DFT results

We ran DFT-LDA on tetragonal SrGdCuO₄ (I4mm, #107) and found that its formation energy per atom is -2.56 eV/atom. We ran HSE03 on tetragonal CdSc₂S₄ (I4̄, #82) (on the lattice of CdAl2S4) and found that its theoretical smallest valence-to-conduction band gap at the same k-point is 3.393 eV. Measurements on unstrained CdSc2S4 (spinel, Fd-3m) find an optical gap of 2.3 eV (optical absorption). We ran RPBE on Mo (Im-3m) and found that its DOS near EF (about ±0.2 eV) is 0.630 states/eV per atom, its average band velocity magnitude at EF is 7.754 10⁵ m/s, its arithmetic mean of the Voigt and Reuss shear moduli is 117.8 GPa, its Young's modulus (Voigt–Reuss–Hill average) is 306.7 GPa, its C11 is 455.8 GPa and its C12 is 159.4 GPa. Experimentally, Mo (Im-3m) has a shear modulus of 117 GPa (297 K), a Young's modulus of 343 GPa (bcc), a C11 of 460 GPa (bcc, single crystal, 298 K) and a C12 of 176 GPa (bcc). We ran PET-OMat-S (machine-learned potential) on tetragonal ordered W₀.₇₅Mo₀.₂₅O₃ (P4mm, #99) (-1.6% biaxial strain in the (001) plane) and found that its average volume per atom is 14.1 Å³ per atom.